Q: What does MACE-MPA-0 (machine-learned potential) give for a v_Ga× center in GaAlP₂ (space group No. 115) (32-atom cell, from the pure elements)?
A: The formation energy E_f is 2.9 eV.